DFT results

Zn4Si2O7(OH)2 (Cm)
functional: r2SCAN + spin-orbit coupling
spin-splitting energy ΔE (VB): 2 meV
conduction-band spin splitting: 0.00 meV

Rb2K3TlBr6 (C2/m)
functional: r2SCAN + spin-orbit coupling
spin-splitting energy ΔE (VB): 0.00 meV
valence-band spin-splitting constant: 0.00 eV Å
conduction-band spin splitting: 0.00 meV
conduction band spin splitting parameter αc: 0.00 eV Å

Tl₂PtBrCl₅ (I4mm)
functional: r2SCAN + spin-orbit coupling
spin-splitting energy ΔE (VB): 4 meV
conduction-band spin splitting: 0.00 meV

BaLaO2Cl (P4mm)
functional: r2SCAN + spin-orbit coupling
spin-splitting energy ΔE (VB): 0.00 meV
conduction-band spin splitting: 0.00 meV

K2Be5As4 (Cmcm)
functional: r2SCAN + spin-orbit coupling
spin-splitting energy ΔE (VB): 0.00 meV
valence-band spin-splitting constant: 0.00 eV Å
conduction-band spin splitting: 0.00 meV
conduction band spin splitting parameter αc: 0.00 eV Å

CaYAgSe₃ (P2₁/m)
functional: r2SCAN + spin-orbit coupling
spin-splitting energy ΔE (VB): 0.00 meV
valence-band spin-splitting constant: 0.00 eV Å
conduction-band spin splitting: 0.00 meV
conduction band spin splitting parameter αc: 0.00 eV Å

CaAl2C2 (P-3m1)
functional: r2SCAN + spin-orbit coupling
spin-splitting energy ΔE (VB): 0.00 meV
valence-band spin-splitting constant: 0.00 eV Å
conduction-band spin splitting: 0.00 meV
conduction band spin splitting parameter αc: 0.00 eV Å

hafnium diphosphate (HfP₂O₇) (P1̄)
functional: r2SCAN + spin-orbit coupling
spin-splitting energy ΔE (VB): 0.00 meV
valence-band spin-splitting constant: 0.00 eV Å
conduction-band spin splitting: 0.00 meV
conduction band spin splitting parameter αc: 0.00 eV Å

thallium(I) tetrafluoroborate (TlBF₄) (Pnma)
functional: r2SCAN + spin-orbit coupling
spin-splitting energy ΔE (VB): 0.00 meV
valence-band spin-splitting constant: 0.00 eV Å
conduction-band spin splitting: 0.00 meV
conduction band spin splitting parameter αc: 0.00 eV Å

Li₃Al₃SiO₈ (R3̄m)
functional: r2SCAN + spin-orbit coupling
spin-splitting energy ΔE (VB): 0.00 meV
valence-band spin-splitting constant: 0.00 eV Å
conduction-band spin splitting: 0.00 meV
conduction band spin splitting parameter αc: 0.00 eV Å

CdC₄O₄·2H₂O (P2₁/c)
functional: r2SCAN + spin-orbit coupling
spin-splitting energy ΔE (VB): 0.00 meV
valence-band spin-splitting constant: 0.00 eV Å
conduction-band spin splitting: 0.00 meV
conduction band spin splitting parameter αc: 0.00 eV Å

SrGeOS (Pbcm)
functional: r2SCAN + spin-orbit coupling
spin-splitting energy ΔE (VB): 0.00 meV
valence-band spin-splitting constant: 0.00 eV Å
conduction-band spin splitting: 0.00 meV
conduction band spin splitting parameter αc: 0.00 eV Å

ditin(II) oxide sulfate (Sn₂O(SO₄)) (P4̄2₁c)
functional: r2SCAN + spin-orbit coupling
spin-splitting energy ΔE (VB): 0.00 meV
conduction-band spin splitting: 0.00 meV

ordered Hg₀.₂₅Zn₀.₇₅S (Pmn2₁)
functional: r2SCAN + spin-orbit coupling
spin-splitting energy ΔE (VB): 0.00 meV
valence-band spin-splitting constant: 0.05 eV Å
conduction-band spin splitting: 0.00 meV

Mg10TiSnO8(BO3)4 (C2/m)
functional: r2SCAN + spin-orbit coupling
spin-splitting energy ΔE (VB): 0.00 meV
valence-band spin-splitting constant: 0.00 eV Å
conduction-band spin splitting: 0.00 meV
conduction band spin splitting parameter αc: 0.00 eV Å

ordered WSe₀.₅S₁.₅ (Pm)
functional: r2SCAN + spin-orbit coupling
spin-splitting energy ΔE (VB): 0.00 meV
conduction-band spin splitting: 170 meV